DFT results

GGA-PBEsol run on Ta2MoSi2 (P4/mbm), (100) surface, 13.1 Å film finished: surface energy per unit area = 2.63 J m-2
HSE06 hybrid DFT run on hexagonal Ni6MgGe6 (10-11) surface (P6/mmm), 11.4 Å film finished: calculated VBM–CBM gap = 0.00 eV
r2SCAN+SOC run on CaPtGe (P21/c), (001) surface, 13.9 Å film (remark: doubtful: it includes the strain energy of another functional's geometry) finished: surface energy per unit area = 1.38 J m-2
r2SCAN meta-GGA run on tetragonal Ag8Rh (I4/mmm), neutral Ag vacancy (VAg) (next to 10 Ag and 2 Rh), 27-atom cell finished: DOS within ~0.4 eV of E_F = 0.458 states/eV per atom
r2SCAN-L run on cubic Tl2GeF6 (thallium hexafluorogermanate) (Fm-3m) (remark: doubtful: it includes the strain energy of another functional's geometry) finished: E_f = -2.35 eV atom⁻¹
GGA-PBEsol run on monoclinic Ga6P5Sb (Cm) finished: E_f = -0.21 eV atom⁻¹
LAK run on corundum-type indium oxide (0001) surface, 4.9 Å film (remark: doubtful: it includes the strain energy of another functional's geometry) finished: surface energy per unit area = 1.47 J m-2
HSE06 hybrid DFT run on monoclinic CdLiKO2 (C2/m) finished: calculated VBM–CBM gap = 2.63 eV
TASK run on trigonal Na15RbCs2As6 (P31m) finished: conduction-band effective mass = 0.24 m₀
HISS run on monoclinic Ni3Pt2Ir2 (C2/m) finished: calculated VBM–CBM gap = 0.00 eV
DFT-LDA run on rhombohedral ordered Ba0.5Sr0.5Te (R3m) finished: calculated VBM–CBM gap = 1.58 eV
GGA-PBEsol run on tetragonal Al2ScSi (P4/mmm), Al-site Sn (SnAl), 1 in 16 finished: DOS within ~0.4 eV of E_F = 0.402 states/eV per atom